First-principles data

When a Ga atom (bonded to 4 O at 1.80 to 1.93 Å) in amorphous mixed oxide of indium, gallium and zinc in the atomic proportions 2:3:1 (pristine, quenched model 6) is calculated with HSE06 on r²SCAN geometries (remark: such values missed their lab check; a learned potential made the glass), the ⁷¹Ga quadrupole coupling constant (C_Q) is 29.9 MHz.
When the gas-phase proton-transfer reaction SiF3OH + H2O → SiF2(OH)2 + HF is calculated with CCSD(T)//ωB97X-D3(BJ), the enthalpy of reaction at 298 K is 34.5 kJ mol⁻¹.
We ran rev-vdW-DF2 on the reaction HfH(NH2)CpCl* → HfH(NH2)Cl* + (Cp)* on Hf/N-terminated HfN(100) (remark: this method puts whole depositions too far uphill) and found that its surface reaction energy ΔE, each adsorbate in its own cell is 0.81 eV.
When CoCp2 adsorbed on Co/Si-terminated CoSi(100) precovered with 5.1 CH3 per nm² (A = 1.56 nm²) is calculated with rev-vdW-DF2, the minimum adsorbate–surface C–Co distance is 2.05 Å, the minimum adsorbate–surface H–Co distance is 1.67 Å, the max. Co-C bond length (adsorbate) is 2.19 Å, the longest C-C bond length in the adsorbate is 1.45 Å and the intra-adsorbate C–H bond length is 1.17 Å.